r²SCAN+rVV10 gives the RuO2/o-Hf0.5Zr0.5O2/RuO2 stack in short circuit ((001)-oriented Pca2_1 film, O-terminated (100) electrodes) (8 cation planes thick, ordered alloy, rutile RuO2 strained to fit the film, abrupt single-domain model, polarization counted from cubic fluorite, with 1/2 H added for each outermost cation at its top interface, polarized away from the top interface, at the interface that the polarization points toward) (remark: not checked against measurements; the film reconstructed here) a 2D density of O(film)···Ru(electrode) close contacts of 7.6 per nm², a minimum d(O–Ru) across the interface (film O, electrode Ru) of 1.86 Å, a mean contact distance between the film's oxygen and the electrode's ruthenium atoms of 2.02 Å, a 2D density of Hf(film)···O(electrode) close contacts of 5.0 per nm², a minimum d(Hf–O) across the interface (film Hf, electrode O) of 2.03 Å and a mean contact distance between the film's hafnium and the electrode's oxygen atoms of 2.09 Å. r²SCAN+rVV10 gives a shorted metal-ferroelectric-metal structure of Pca2_1 ZrO2(111) with Ru(0001) as top and bottom electrodes (8 cation planes thick, hcp Ru strained to fit the film, abrupt single-domain model, polarization counted from cubic fluorite, at the interface that the polarization points toward) (remark: not checked against measurements) a 2D density of O(film)···Ru(electrode) close contacts of 6.6 per nm², a minimum d(O–Ru) across the interface (film O, electrode Ru) of 2.03 Å, a mean contact distance between the film's oxygen and the electrode's ruthenium atoms of 2.08 Å, a 2D density of Zr(film)···Ru(electrode) close contacts of 30.6 per nm², a minimum d(Zr–Ru) across the interface (film Zr, electrode Ru) of 2.96 Å and a mean contact distance between the film's zirconium and the electrode's ruthenium atoms of 3.36 Å.